Computed values

DFT (LDA) gives a neutral cadmium antisite on the tellurium site ($\mathrm{Cd_{Te}}$) in Cd$_{3}$S$_{2}$Te in #156 (24-atom supercell) (remark: doubtful) a net spin moment of the cell of 0.001 μB. DFT (r2SCAN) gives Cu$_{8}$Sb in #139 a lattice constant a of 7.802 Å and a lattice constant c of 3.754 Å. MACE-MPA-0 (machine-learned potential) gives KLuO$_{2}$ in #166 a volume of 15.6 Å³ per atom. r²SCAN+rVV10 predicts that a neutral vacancy on the gallium sublattice ($\mathrm{V_{Ga}}$) (next to 2 Ga and 6 Mn) in Mn$_{6}$Ga$_{5}$ in #194 (44-atom supercell) (remark: doubtful) has a net spin moment of the cell of 83.08 μB. DFT (r2SCAN) gives CoPd$_{5}$ in #65 a magnetic moment of 0.64 μB per atom. DFT (LDA) predicts that a tungsten-on-niobium substitution ($\mathrm{W_{Nb}}$) in TiTaNb$_{2}$Co$_{8}$ in #115 (site fraction 1/4) has a density of states within about 0.4 eV of the Fermi level of 1.490 states/eV per atom and a largest spin moment on one atom of 0.001 μB. DFT (r2SCAN) predicts that the (110) surface of Rh2ZnB in Cmcm (13.9 Å film) has a surface energy of 2.15 J/m². hybrid DFT (HSE06) predicts that a neutral vacancy on the indium sublattice ($\mathrm{V_{In}}$) (site 3 of 3) in ordered In$_{0.375}$Al$_{0.625}$N in #8 (48-atom supercell) (remark: doubtful) has a calculated widest gap near the Fermi level of 1.081 eV. TM predicts that Ta$_{4}$W$_{3}$Ir in #47 has a density of states within about 0.4 eV of the Fermi level of 0.523 states/eV per atom. DFT (PBEsol) predicts that a hafnium-on-yttrium substitution ($\mathrm{Hf_{Y}}$) in Ba$_{2}$YTaO$_{6}$ in #87 (site fraction 1/4) has a substitution energy of 0.95 eV. rev-vdW-DF2 gives a neutral vacancy on the sulfur sublattice ($\mathrm{V_{S}}$) (next to 1 Pt and 2 Sn) in TiSn$_{2}$PtS$_{8}$ in #10 (24-atom supercell, referenced to the pure elements) (remark: doubtful: it includes the strain energy of another functional's geometry) a formation energy of 1.86 eV. rev-vdW-DF2 predicts that ScGeBiTe$_{4}$ in #160 has a volume of 30.5 Å³ per atom. DFT (r2SCAN) predicts that the SrPt$_{2}$As$_{2}$(010) surface in #14 (slab thickness = 4.5 Å) has a work function of 3.44 eV. DFT (r2SCAN) predicts that CaLaAgSe$_{3}$ in #63 has a lattice constant a of 4.186 Å, a lattice constant b of 13.59 Å and a lattice constant c of 11.22 Å. WC gives a neutral vacancy on the magnesium sublattice ($\mathrm{V_{Mg}}$) in BaMg$_{2}$LaCo in #123 (30-atom supercell) a density of states within about 0.4 eV of the Fermi level of 0.798 states/eV per atom. optB88-vdW gives Ti$_{2}$SiO$_{6}$ in #9 (remark: doubtful: it includes the strain energy of another functional's geometry) an energy of mixing from SiO2 and TiO2 in the C2/c structure of 13.54 meV/atom. DFT (PBEsol) predicts that Co$_{4}$AgSe$_{8}$ in #216 has a formation energy of -0.29 eV per atom. DFT (PBEsol) gives RuNiCu$_{4}$Al$_{6}$ in #99 a density of states within about 0.4 eV of the Fermi level of 0.257 states/eV per atom. PBEsol+DMFT predicts that the Pt$_{3}$Ni$_{7}$(110) surface in #25 (slab thickness = 4.2 Å) has a largest lasting moment of a d shell in the paramagnet of 0.695 μB, a largest instantaneous moment of a d shell of 1.081 μB and a mass enhancement of the quasiparticles of 3.054. DFT (LDA) predicts that a neutral vacancy on the nitrogen sublattice ($\mathrm{V_{N}}$) (site 5 of 5) in In$_{2}$B$_{3}$N$_{5}$ in #8 (30-atom supercell, referenced to the pure elements) (remark: doubtful: it includes the strain energy of another functional's geometry) has a formation energy of 5.40 eV. DFT (r2SCAN) gives NiWO4 in P2/c (remark: not the ground state) a magnetic moment of 0.33 μB per atom. MS1 gives Rb$_{2}$ZrBr$_{3}$Cl$_{3}$ in #42 (remark: doubtful) an electron effective mass of 2.03 electron masses. DFT (PBEsol) gives the BaIrNiSi$_{2}$(100) surface in #119 (slab thickness = 4.0 Å) (remark: doubtful) a density of states within about 0.2 eV of the Fermi level of 0.623 states/eV per atom. r²SCAN+rVV10 predicts that HfZrTiTe$_{3}$Se$_{3}$ in #8 (remark: doubtful: it includes the strain energy of another functional's geometry) has a formation energy of -1.20 eV per atom. DFT (r2SCAN) gives a zirconium-on-scandium substitution ($\mathrm{Zr_{Sc}}$) (next to 2 As and 3 S) in Sc$_{8}$As$_{4}$S$_{3}$ in #12 (site fraction 1/16) a lattice constant a of 10.64 Å, a lattice constant b of 10.65 Å, a lattice constant c of 7.507 Å, a mean distance from the doped site to its 5 nearest neighbours of 2.672 Å and a change in volume per atom of -0.143 %. hybrid DFT (HSE06) gives a chlorine-on-oxygen substitution ($\mathrm{Cl_{O}}$) in kusachiite (Bi$_{2}$CuO$_{4}$) (site fraction 1/16) (remark: not the ground state; doubtful: it includes the strain energy of another functional's geometry) a substitution energy of 2.08 eV. DFT (r2SCAN) gives a cobalt-on-nickel substitution ($\mathrm{Co_{Ni}}$) in NiSeS in #198 (site fraction 1/8) (remark: doubtful: the average over energy may be far from the value at the Fermi level itself, and can even change the other way) a density of states within about 0.4 eV of the Fermi level of 0.682 states/eV per atom. DFT (PBEsol) gives Ni substituting for Co (site 4 of 4) in IrCo2 in P-3m1 (4.17% Ni) (remark: not the ground state) a density of states within about 0.4 eV of the Fermi level of 1.151 states/eV per atom, a spin polarisation near the Fermi level of -16.74 %, a net spin moment of the cell of 39.56 μB and a largest spin moment on one atom of 1.722 μB. HSEsol gives a neutral O vacancy (site 1 of 5) in ZnTe2V2O10 in P-1 (30-atom cell) (remark: doubtful: differences from other cells or methods may come from unequal k-meshes, smearings or other settings) a largest spin moment on one atom of 0.782 μB. r²SCAN+D3(BJ)-ATM gives vesignieite (BaH$_{2}$Cu$_{3}$V$_{2}$O$_{10}$) in #12 (remark: not the ground state) a largest spin moment on one atom of 0.714 μB. DFT (PBEsol) predicts that the HfTa$_{4}$Si$_{3}$(101) surface in #140 (slab thickness = 6.8 Å) has a surface energy of 2.25 J/m². HSE06+D3(BJ) gives a neutral vacancy on the sulfur sublattice ($\mathrm{V_{S}}$) in TiPt$_{2}$S$_{2}$Se$_{4}$ in #164 (36-atom supercell) a density of states within about 0.4 eV of the Fermi level of 0.152 states/eV per atom.